monoclinic zinc tungsten oxide(001) surface (5.0 Å film) was studied in DFT-PBE, where its computed VBM–CBM gap equals 3.84 eV.
A neutral Al vacancy defect (6-fold site) in theta-aluminum(III) oxide (30-atom cell) was studied in DFT-PBEsol, where its mean radial displacement of the defect's first coordination shell (positive outward) equals 0.209 angstrom and its largest displacement of a host atom equals 0.378 angstrom.